At the harmonic transition-state theory on rev-vdW-DF2 level, the reaction Ru(CH2CHCHCH2)(PhEt)* + O* → Ru(PhEt)* + CH2CHCHCH2O* on Ru(0001) (PhEt: ethylbenzene) (remark: this method missed its lab check on barriers; only an estimate, as no saddle converged) shows a 200 °C forward rate constant per site at unit coverages, log10(k/s⁻¹) of -7.1, a 300 °C forward rate constant per site at unit coverages, log10(k/s⁻¹) of -3.6, a 400 °C forward rate constant per site at unit coverages, log10(k/s⁻¹) of -1.1 and a log10 of the backward rate constant in site⁻¹ s⁻¹ at 300 °C and unit coverages of -1.6.
According to r²SCAN, a substitutional O impurity (OSi) in Si-I (charge state -1, 1 unpaired electron, off-center O, resembling a vacancy-interstitial pair) has an interatomic distance from O to each of its 2 nearest Si among the neighbours of O and of its original site of 1.68 Å, a longitudinal force constant between O and each of the 2 nearest Si atoms neighboring it or its starting site of 17.7 eV/Å², an O–Si distance (3rd to 4th nearest Si among the neighbors of O and of its initial site) of 3.05 Å and an O–Si bond-stretching force constant (3rd to 4th closest Si atoms among the neighbours of O and of its original site) of 0.8 eV/Å².
According to harmonic transition-state theory on r²SCAN+rVV10//rev-vdW-DF2, the bond scission of adsorbed CH3C(O)2CHC(CH)O that gives CH3C(O)2CHC(C)O* and H* on molybdenum (110) (remark: the same calculation in rev-vdW-DF2 missed its lab check on barriers) has a base-10 logarithm of the forward reaction rate constant in s⁻¹ at 200 °C of 5.7, a base-10 logarithm of the forward reaction rate constant in s⁻¹ at 300 °C of 7.1, a base-10 logarithm of the forward reaction rate constant in s⁻¹ at 400 °C of 8.0 and a log10 of the backward rate constant in site⁻¹ s⁻¹ at 300 °C and unit coverages of 3.1.
According to transition-state theory on optB88-vdW//r²SCAN+rVV10, tricarbonyl(trimethylenemethane)ruthenium adsorbed on a full inhibitor layer of 3-hexyne (bound by hexyne → C6H9* + ½ H2; 2.8 per nm²), less one molecule per cell, on bare TiN(100) (1.78 nm² cell, gas at 10 Pa) (remark: not checked against measurements; its electronic state is in doubt; with estimated vibrations) has a log10 of the equilibrium fractional coverage of the molecular (non-dissociated) precursor state at 250 °C, ignoring its reactions of -6.0.
At the r²SCAN with semicore states level, the 28 In atoms in amorphous In-Ga-Zn oxide (In:Ga:Zn = 2:2:1) (defect-free, quenched sample 2) (remark: such values missed their lab check, which had only other elements; a learned potential made the glass) shows a mean absolute ¹¹⁵In quadrupolar coupling constant C_Q over all sites of 227 MHz, an average magnitude of C_Q(¹¹⁵In) for the 14 In atoms bonded to 5 O of 233 MHz and an average magnitude of C_Q(¹¹⁵In) for the 11 In atoms bonded to 6 O of 207 MHz.
According to transition-state theory on rev-vdW-DF2//r²SCAN+rVV10, the reaction Mo(C6H6)2 → Mo(C6H6)* + C6H6 on amorphous HfO2 film surface with an areal OH density of 6.7/nm² (1.19 nm² slab cell, gas phase at 10 Pa) (remark: this method missed its lab check on sticking probabilities; a lower path may exist; a structure isn't fully relaxed; one patch of a glass that a learned potential made; the saddle covers only part of the step; the saddle may be that of another motion) has a log10 of net reaction events per site per second at 150 °C, disregarding competing reactions of -8.5, a log10 of net reaction events per site per second at 250 °C, disregarding competing reactions of -6.8, a log10 of net reaction events per site per second at 350 °C, disregarding competing reactions of -5.7 and a log10 of net reaction events per site per second at 450 °C, disregarding competing reactions of -4.8.
At the ωB97M-V//ωB97X-D3(BJ) level, the gas-phase bond fission of TeOBr yielding TeO + Br (remark: not checked against measurements) shows a bond dissociation energy (BDE) at 0 K of 1.96 eV.
According to LAK with a full core hole on r²SCAN geometries, an O atom (neighbours Ga at 1.94 Å (which has 6 O), In at 2.16 Å (6 O), In at 2.26 Å (6 O), In at 2.55 Å (6 O)) in amorphous indium gallium zinc oxide with an atomic ratio of In:Ga:Zn = 4:1:1 (melt-quench model no. 4, without defects, 1 eV smearing, energy calibration from the experimental ZnO peak position) (remark: such values missed their lab check; a learned potential made the glass) has an O K-edge onset energy (σ = 0.25 Mb) of 531.38 eV, an intensity-weighted mean energy of the O K-edge absorption (528–548 eV) of 538.24 eV, an energy position of peak 1 of 3 in the O K-edge X-ray absorption near-edge structure of 533.6 eV, an E_peak (O K-edge XAS, 2nd of 3 peaks) of 536.9 eV and a position of the 3rd of 3 oxygen K-edge X-ray absorption peaks of 539.5 eV.
At the LAK on r²SCAN geometries level, SiGe (F-43m) with Pb replacing 3.12% of the Si atoms (7.3×10²⁰ cm⁻³) (neutral dopants arranged periodically in an ordered alloy, fixed undoped r2SCAN cell, without spin-orbit interaction) (remark: the same calculation in HSE06 missed its lab check) shows a calculated energy gap change due to doping, between the band edges of host character of -0.084 eV.
At the ωB97X-D3(BJ) level, the gas-phase abstraction Rh(Me-amd)(CO)2 + H → Rh(CH3NC(CH2)NCH3)(CO)2 + H2 (Me-amd: N,N'-dimethylacetamidinate) shows an entropy of activation at 298 K with respect to the free reactants (doublet channel, 1 bar standard state) of -106.9 J/(mol K) and a zero-point energy correction to the activation enthalpy from separated reactants (doublet pathway) of -6.5 kJ mol⁻¹.
At the r²SCAN+rVV10 level, a T-phase (P42/nmc) Hf0.5Zr0.5O2 (110) film with 7 layers of metal ions and vacuum on both sides (orientation given in the axes of a 3.6 × 3.6 × 5.2 Å cell, Hf planes alternating with Zr planes, both faces clean) (remark: not checked against measurements; the film left that phase as it relaxed, and what it became depends on the search) shows a mean Bader charge of the cations in cation layer 7 from the higher-vacuum-level face of 2.60 e.
According to r²SCAN+rVV10 with HSE06 band edges, gadolinium on the germanium site in cristobalite-like GeSe2 [I-42d] (Δμi = 0 for all elements, relative to the elemental phases) (remark: not converged with the cell's size; the guest's 4f shell is frozen; not checked against measurements) has a defect formation energy E^f for a mid-gap Fermi level of -2.78 eV and an energetically most favorable charge state, Fermi level halfway between VBM and CBM of -1 e.
According to CCSD(T)//ωB97X-D3(BJ), the gas-phase ion-pair formation e⁻ + Ta(NEt)H3 → Ta(NEt)H2⁺ + H⁻ + e⁻ (remark: not checked against measurements) has a thermochemical threshold E_th(0 K) of 9.68 eV.
According to r²SCAN+rVV10, Rh5 cluster adsorbed on clean TaC(100) (unreacted with the surface) (remark: this method missed its lab check; a larger cell may hold a lower, longer shape) has an energy of the heaped or upright form less the flat-lying form of 0.19 eV.
According to r²SCAN ΔSCF, an As–Ga defect pair (As_N–Ga_i) in wurtzite GaN [P63mc] (charge +1, atom: As with 5 Ga at 2.30 to 2.43 Å, part of the defect) (remark: such values missed their lab check) has an As 3d XPS chemical shift vs. As on the Ga site (q = +2) of -4.18 eV, an initial-state component of the As 3d XPS chemical shift, referenced to arsenic substituting for gallium in the +2 charge state of -4.14 eV and a final-state contribution to the As 3d core-level shift relative to As on the Ga site in charge state +2 of -0.04 eV.
At the LDA level, Tb-doped monoclinic Hf0.5Zr0.5O2 (P21/c) with Tb on 12.5% of cation sites and charge-compensating vacancies on 3.12% of O sites (no applied stress, one SQS realization with cell contents Hf14Zr14Tb4O62) (remark: not checked against measurements) shows an average high-frequency dielectric constant ε_∞ of 5.00.